Calculated properties

tetragonal CaCrO4 (I4_1/a, no. 88) by DFT-r2SCAN => mass density 3.51 g/cm^3, signed distance to the hull of all other phases (positive above) 27 meV/atom, cohesive energy (E_coh) 5.32 eV atom⁻¹ [experiment: CaCrO4 (I41/amd): density 3.22 g/cm³ (293 K)]